First-principles data

At the transition-state theory on r²SCAN+rVV10 level, the etch step (*O)2Si(OH)2 + H2O(g) → (*O)Si(OH)3 + *OH (H2O breaking the Si-O back bond, with a neighbouring group of the surface as the proton's relay; once the site has reacted with 1 H2O) on α-cristobalite SiO2(101) slab terminated by 4.9 single Si–OH groups per nm² of surface (1.63 nm² surface cell) (remark: this method missed its lab check on barriers; a higher saddle may lie on the way) shows a log₁₀[r(1 Torr, 250 °C)/s⁻¹] for reaction from the gas phase (r per free site) of -10.5, a log₁₀[r(1 Torr, 600 °C)/s⁻¹] for reaction from the gas phase (r per free site) of -5.9, a log₁₀[k(25 °C)/s⁻¹] for reaction from the adsorbed complex of -19.4, a log₁₀[k(250 °C)/s⁻¹] for reaction from the adsorbed complex of -6.2 and a log₁₀[k(600 °C)/s⁻¹] for reaction from the adsorbed complex of 0.7.
At the transition-state theory on RPBE//r²SCAN+rVV10 level, the etch step (*Si)2(*SiH)Ge(OH) + H2O(g) → (*Si)(*SiH)Ge(OH)2 + *SiH (H2O breaking the Ge-Si back bond) on H-terminated Si0.5Ge0.5(100)-(2×1) with one H per dimer atom (reacting Ge: initial d(Ge-O) = 1.81 Å, d(Ge-Si) = 2.40, 2.42, 2.46 Å, 2.42 Å bond broken, 1.22 nm² supercell) (remark: r2SCAN+rVV10 missed its lab check on barriers; one random arrangement of the alloy) shows a log₁₀[r(1 Torr, 25 °C)/s⁻¹] for reaction from the gas phase (r per free site) of -26.2, a log₁₀[r(1 Torr, 250 °C)/s⁻¹] for reaction from the gas phase (r per free site) of -14.2 and a log₁₀[r(1 Torr, 600 °C)/s⁻¹] for reaction from the gas phase (r per free site) of -7.7.
At the transition-state theory on RPBE//r²SCAN+rVV10 level, the etch step (*Si)2(*SiF)SiF + H2O(g) → (*Si)2(*SiF)Si(OH) + HF(g) (H2O replacing F) on Si(100)-(2×1), with one F on each dimer atom (1.18 nm² cell) (remark: r2SCAN+rVV10 missed its lab check on barriers) shows a log₁₀[r(1 Torr, 25 °C)/s⁻¹] for reaction from the gas phase (r per free site) of -15.5, a log₁₀[r(1 Torr, 250 °C)/s⁻¹] for reaction from the gas phase (r per free site) of -7.9 and a log₁₀[r(1 Torr, 600 °C)/s⁻¹] for reaction from the gas phase (r per free site) of -3.7.
According to transition-state theory on ωB97M-V//r²SCAN+rVV10, the reaction NH3(g) + H* → NH2* + H2(g) (exchange with a surface group; the two bonds swap partners) at a surface Si atom at a step's edge on hydrogen-terminated 4H-SiC (000-1) with bilayer-height steps (2.62 nm² surface cell) (remark: not checked against measurements) has a log10 of the gas-surface reaction rate in s⁻¹ per free site at a reactant gas pressure of 1 Torr and 1100 °C of -5.3, a log10 of the gas-surface reaction rate in s⁻¹ per free site at a reactant gas pressure of 1 Torr and 1350 °C of -3.7 and a log10 of the gas-surface reaction rate in s⁻¹ per free site at a reactant gas pressure of 1 Torr and 1600 °C of -2.6.
At the transition-state theory on HSE06-D3(BJ)//r²SCAN+rVV10 level, the reaction Si2H6(g) → Si2H5* + H* (dissociative adsorption) at the two atoms of one dimer (bare Ge and bare Ge) on chlorine-passivated (2×1) reconstruction of the germanium (001) surface, outside the reaction site (2.56 nm² surface cell) (remark: r2SCAN+rVV10 missed its lab check on barriers) shows a log10 of the gas-surface reaction rate in s⁻¹ per free site at a reactant gas pressure of 1 Torr and 300 °C of 3.7, a log10 of the gas-surface reaction rate in s⁻¹ per free site at a reactant gas pressure of 1 Torr and 400 °C of 3.4, a log10 of the gas-surface reaction rate in s⁻¹ per free site at a reactant gas pressure of 1 Torr and 500 °C of 3.2, a lg(k/s⁻¹), adsorbed state → TS, at 300 °C of 6.1, a lg(k/s⁻¹), adsorbed state → TS, at 400 °C of 7.1 and a lg(k/s⁻¹), adsorbed state → TS, at 500 °C of 7.8.
According to transition-state theory on rev-vdW-DF2//r²SCAN+rVV10, the reaction N-GaMe2* + NH3 → N-GaMe(NH2)* + CH4 (co-reactant's ligand exchange; following N-H* + GaMe3 → N-GaMe2* + CH4; the grafted Ga is bonded to one N and one NH2 of the surface) on β-Si3N4(0001) surface with 6.0 NH2/nm² and 6.0 NH/nm² (1.50 nm² surface cell) (remark: r2SCAN+rVV10 missed its lab check on barriers) has a log10 of the gas-surface reaction rate in s⁻¹ per free site at a reactant gas pressure of 1 Torr and 100 °C of -10.4, a log10 of the gas-surface reaction rate in s⁻¹ per free site at a reactant gas pressure of 1 Torr and 200 °C of -7.4, a log10 of the gas-surface reaction rate in s⁻¹ per free site at a reactant gas pressure of 1 Torr and 300 °C of -5.3, a log10 of the gas-surface reaction rate in s⁻¹ per free site at a reactant gas pressure of 1 Torr and 400 °C of -3.8, a lg(k/s⁻¹), adsorbed state → TS, at 100 °C of -5.2 and a lg(k/s⁻¹), adsorbed state → TS, at 200 °C of -1.2.
According to transition-state theory on HSE06-D3(BJ)//r²SCAN+rVV10, the reaction PH3(g) + CH3* → PH2* + CH4(g) (exchange with a surface group; the molecule's H atom bonds to the surface group's C atom, and the rest of the molecule stays on the surface) at a surface Ga atom at the trench's edge on β2(2×4) GaAs (001) slab with an otherwise bare surface (H on an adjacent As, 2.55 nm² surface cell) (remark: not checked against measurements) has a log10 of the gas-surface reaction rate in s⁻¹ per free site at a reactant gas pressure of 1 Torr and 400 °C of -2.9, a log10 of the gas-surface reaction rate in s⁻¹ per free site at a reactant gas pressure of 1 Torr and 550 °C of -2.0, a log10 of the gas-surface reaction rate in s⁻¹ per free site at a reactant gas pressure of 1 Torr and 700 °C of -1.3, a lg(k/s⁻¹), adsorbed state → TS, at 400 °C of 0.7, a lg(k/s⁻¹), adsorbed state → TS, at 550 °C of 2.8 and a lg(k/s⁻¹), adsorbed state → TS, at 700 °C of 4.2.